Calculated properties

With r²SCAN, we obtain for Ti2MnCoPt2Ga2 in P-4m2 a resistivity times mean free path along worst axis of 18.0 ×10⁻¹⁶ Ω m² and a spin polarisation of current of 10 %.
Calculations on ZrGa₂Al in #123 with r²SCAN yield an electrons per atom (filled shells, Zr 4d) of 3.4, a band centre from the Fermi level (filled shells, Zr 4d) of -2.95 eV, an electrons per atom (filled shells, Ga 4s) of 1.1, a band centre from the Fermi level (filled shells, Ga 4s) of -7.05 eV, an electrons per atom (filled shells, Ga 4p) of 2.1 and a band centre from the Fermi level (filled shells, Ga 4p) of -4.15 eV.
Calculations on Ni3Ga2Al in P-3m1 with r²SCAN yield a states at the Fermi level per eV per atom of its element (Ni 3d) of 0.49, a states at the Fermi level per eV per atom of its element (Ga 4s) of 0.048, a states at the Fermi level per eV per atom of its element (Ga 4p) of 0.24 and a states at the Fermi level per eV per atom of its element (Al 3p) of 0.22.
With r2SCAN+rVV10, we obtain for TiNb₂Se₆ in #12 an interband ε2 (0.5 eV) of 19, an interband ε2 (0.75 eV) of 17, an interband ε2 (1 eV) of 16, an interband ε2 (1.25 eV) of 15, an interband ε2 (1.5 eV) of 12 and an interband ε2 (2 eV) of 6.1.
With r²SCAN, we obtain for Rb₃SrZn₂F₉ in #164 a hole mass (in the ab plane) of 2.5 m_e and a hole mass (along c) of 2.6 m_e.
With r2SCAN+rVV10, we obtain for C₁₁H₁₀ClN₃O in #2 an electrons per atom (filled shells, C 2p) of 2.8, a band centre from the valence band top (filled shells, C 2p) of -4.71 eV, an electrons per atom (filled shells, H 1s) of 0.7, a band centre from the valence band top (filled shells, H 1s) of -4.98 eV, an electrons per atom (filled shells, O 2p) of 4.6 and a band centre from the valence band top (filled shells, O 2p) of -2.91 eV.
Calculations on Rb₄TlBr₆ in #128 with r2SCAN+rVV10 yield an interband ε2 (0.5 eV) of 0.00, an interband ε2 (0.75 eV) of 0.00, an interband ε2 (1 eV) of 0.00, an interband ε2 (1.25 eV) of 0.00, an interband ε2 (1.5 eV) of 0.49 and an interband ε2 (2 eV) of 0.98.
Calculations on Li₂Mn(SO₄)₂·2H₂O in #14 with r2SCAN+U+rVV10 yield a nearest neighbours (H–O) of 0.98 Å, a nearest neighbours (S–O) of 1.47 Å, a nearest neighbours (Li–O) of 1.99 Å and a nearest neighbours (Mn–O) of 2.16 Å.